compound	symmetry	theory	DOS at the Fermi level [per eV per atom]
Hf₆RuSb₂	P6̄2m	r2SCAN	0.64
TiPtCuZn	F4̄3m	r2SCAN	0.70
LaCu₃Zn₂	Cmcm	r2SCAN	0.37
Ba₃LaAu₄	Pm	r2SCAN	0.72